Simulation summary

ordered MgSn0.5Ge0.5O3 (space group R3) was studied in MACE-MPA-0 (machine-learned potential), where its GH equals 96.73 GPa, its E_VRH equals 244.8 GPa, its C11 equals 313.7 GPa, its C12 equals 116.5 GPa, its C13 equals 104.9 GPa and its C33 equals 286.5 GPa. Within EAM (force field), CoAg (space group P63/mmc) is found to have a GH of 49.10 GPa, an E_VRH of 132.7 GPa, a C11 of 226.6 GPa, a C12 of 129.6 GPa, a C13 of 100.3 GPa and a C33 of 228.9 GPa. InBiSc2Te6 (space group Pm) was studied in PBE+D3(BJ) (remark: doubtful), where its GH equals 16.92 GPa, its E_VRH equals 43.77 GPa and its νH equals 0.293. Within PET-OMAD-S (machine-learned potential), Sn4GeCSi10 (space group Pm) is found to have a GH of 37.16 GPa, an E_VRH of 95.75 GPa, a highest Γ-point phonon frequency of the simulation cell of 667.9 cm⁻¹ and a formation energy referenced to the R3m phases of Sn2GeSi5 and Sn2CSi5 of 2.392 meV per atom. ordered Sn0.5Ge0.25Si0.25O2 (space group Pmmm) was studied in MACE-MPA-0+D3(BJ) (machine-learned potential), where its GH equals 117.2 GPa, its E_VRH equals 298.2 GPa, its highest Γ-point phonon frequency of the simulation cell equals 801.9 cm⁻¹, its νH equals 0.272, its isotropic aggregate VP equals 7.800 km s⁻¹ and its vt (polycrystal) equals 4.367 km s⁻¹. Within SevenNet-l3i5 (machine-learned potential), CoAgAs2 (space group P-3m1) is found to have a GH of 16.07 GPa, an E_VRH of 45.74 GPa, a C11 of 140.0 GPa, a C12 of 115.1 GPa, a C13 of 50.10 GPa and a C33 of 179.4 GPa. Ni2RhTe4 (space group C2/m) was studied in MACE-MPA-0 (machine-learned potential), where its GH equals 31.05 GPa, its E_VRH equals 82.62 GPa, its highest Γ-point phonon frequency of the simulation cell equals 175.7 cm⁻¹ and its formation energy referenced to the C2/m phases of Rh3Te4 and Ni3Te4 equals 2.605 meV per atom. MgZnHfSnO6 (space group R3) was studied in SevenNet-0 (machine-learned potential), where its GH equals 73.26 GPa, its E_VRH equals 190.8 GPa, its C11 equals 273.3 GPa, its C12 equals 124.3 GPa, its C13 equals 106.8 GPa and its C33 equals 231.0 GPa. Within PET-OMat-S (machine-learned potential), Na2Au2PbGe (space group Cm) is found to have a GH of 14.87 GPa and an E_VRH of 39.70 GPa. Ni2InSb (space group Pmn21) was studied in PET-OMat-S (machine-learned potential) (remark: doubtful: it relaxed to a cell whose proportions differ from the given one's by over 8%), where its GH equals 29.04 GPa, its E_VRH equals 78.44 GPa, its νH equals 0.351, its isotropic aggregate VP equals 3.815 km s⁻¹, its vt (polycrystal) equals 1.830 km s⁻¹ and its θD from elastic constants equals 238.5 K. Co2TiSnO6 (space group R3) was studied in MACE-MPA-0 (machine-learned potential), where its GH equals 59.17 GPa, its E_VRH equals 158.5 GPa, its highest Γ-point phonon frequency of the simulation cell equals 632.4 cm⁻¹, its formation energy referenced to the R-3 phases of CoTiO3 and CoSnO3 equals 27.33 meV per atom, its νH equals 0.339 and its isotropic aggregate VP equals 6.581 km s⁻¹. LiBiHfTiO6 (space group R3) was studied in SevenNet-l3i5 (machine-learned potential), where its GH equals 45.09 GPa, its E_VRH equals 118.1 GPa, its C11 equals 196.3 GPa, its C12 equals 91.24 GPa, its C13 equals 54.81 GPa and its C33 equals 151.8 GPa.